## Nb2SnO6 in R3m, #160
DFT (r2SCAN) results
n_o: 2.348
refractive index n_c (E ∥ c): 2.331

## ZnBaO2 in Pna2_1, #33
DFT (r2SCAN) results
n_a: 2.026
refractive index for polarisation parallel to the b-axis: 1.947
refractive index n_c (E ∥ c): 1.950

## CsNO2 in P3_121, #152
DFT (r2SCAN) results
n_o: 1.537
refractive index n_c (E ∥ c): 1.606

## AuAgY2S4 in P-6m2, #187
DFT (r2SCAN) results
n_o: 2.223
refractive index n_c (E ∥ c): 2.527

## SnGaCuSe4 in I-4, #82
r2SCAN and r2SCAN+rVV10 results
n_o: 3.016
refractive index n_c (E ∥ c): 3.062

## Hf4CaSr3O12 in Pm, #6
DFT (r2SCAN) results
refractive index for polarisation parallel to the b-axis: 2.016
refractive index with the optical electric field at polar angle 28° from the z-axis and azimuthal angle 0° from the x-axis: 2.019
refractive index with the optical electric field at polar angle 62° from the z-axis and azimuthal angle 180° from the x-axis: 2.027

## LuP3O9 in Cc
DFT (r2SCAN) results
refractive index with the optical electric field at polar angle 16° from the z-axis and azimuthal angle 0° from the x-axis: 1.563
refractive index for polarisation parallel to the b-axis: 1.570
refractive index with the optical electric field at polar angle 74° from the z-axis and azimuthal angle 180° from the x-axis: 1.585

## LaP2 in Cc, #9
DFT (r2SCAN) results
refractive index with the optical electric field at polar angle 60° from the z-axis and azimuthal angle 0° from the x-axis: 3.632
refractive index with the optical electric field at polar angle 30° from the z-axis and azimuthal angle 180° from the x-axis: 3.685
refractive index for polarisation parallel to the b-axis: 3.719

## SrCaC2O6 in Pmc2_1, #26
DFT (r2SCAN) results
n_a: 1.689
refractive index for polarisation parallel to the b-axis: 1.674
refractive index n_c (E ∥ c): 1.554

## Al2Cu2Te3S in C2, #5
DFT (r2SCAN) results
refractive index for polarisation parallel to the b-axis: 2.837
refractive index with the optical electric field at polar angle 72° from the z-axis and azimuthal angle 0° from the x-axis: 2.842
refractive index with the optical electric field at polar angle 18° from the z-axis and azimuthal angle 180° from the x-axis: 2.851

## SnCd2GeP4 in I-4, #82
DFT (r2SCAN) results
n_o: 3.273
refractive index n_c (E ∥ c): 3.312

## SrZnOSe in P63mc
DFT (r2SCAN) results
n_o: 2.265
refractive index n_c (E ∥ c): 2.033

## ZnNa6S4 in P6_3mc, #186
DFT (r2SCAN) results
n_o: 1.895
refractive index n_c (E ∥ c): 1.910

## TiGeO4 in I-4m2
DFT (r2SCAN) results
n_o: 2.196
refractive index n_c (E ∥ c): 2.220

## stannite GaZn2CuS4
DFT (r2SCAN) results
n_o: 2.517
refractive index n_c (E ∥ c): 2.490

## HgAg4Ge2S7 in Cc, #9
DFT (r2SCAN) results
refractive index with the optical electric field at polar angle 35° from the z-axis and azimuthal angle 180° from the x-axis: 2.634
refractive index for polarisation parallel to the b-axis: 2.638
refractive index with the optical electric field at polar angle 55° from the z-axis and azimuthal angle 0° from the x-axis: 2.771

## Sr3SnSe4 in Pmm2
r2SCAN and r2SCAN+rVV10 results
n_a: 2.937
refractive index for polarisation parallel to the b-axis: 2.474
refractive index n_c (E ∥ c): 2.790

## CaHAsO4·2H2O in Cc, #9
DFT (r2SCAN) results
refractive index with the optical electric field at polar angle 6° from the z-axis and azimuthal angle 0° from the x-axis: 1.605
refractive index with the optical electric field at polar angle 84° from the z-axis and azimuthal angle 180° from the x-axis: 1.620
refractive index for polarisation parallel to the b-axis: 1.621
experimental value: refractive index = 1.589 (pharmacolite, monoclinic, at 589 nm)

## TeSe4 in Cc, #9
r2SCAN and r2SCAN+rVV10 results
refractive index with the optical electric field at polar angle 62° from the z-axis and azimuthal angle 0° from the x-axis: 2.754
refractive index for polarisation parallel to the b-axis: 3.199
refractive index n_c (E ∥ c): 3.841

## WAg3O3F3 in R3, #146
DFT (r2SCAN) results
n_o: 2.064
refractive index n_c (E ∥ c): 1.870

## ZnCdTeSe in Cc, #9
r2SCAN and r2SCAN+rVV10 results
refractive index with the optical electric field at polar angle 38° from the z-axis and azimuthal angle 180° from the x-axis: 2.658
refractive index for polarisation parallel to the b-axis: 2.684
refractive index with the optical electric field at polar angle 52° from the z-axis and azimuthal angle 0° from the x-axis: 2.693

## Sr3Al3NbSi2O14 in P321
DFT (r2SCAN) results
n_o: 1.749
refractive index n_c (E ∥ c): 1.788

## InPSe3S in P1, #1
DFT (r2SCAN) results
refractive index with the optical electric field at polar angle 65° from the z-axis and azimuthal angle −86° from the x-axis: 2.455
refractive index with the optical electric field at polar angle 87° from the z-axis and azimuthal angle −177° from the x-axis: 2.505
refractive index with the optical electric field at polar angle 25° from the z-axis and azimuthal angle 87° from the x-axis: 2.578

## SnNaP in P6_3mc, #186
r2SCAN and r2SCAN+rVV10 results
n_o: 3.189
refractive index n_c (E ∥ c): 2.581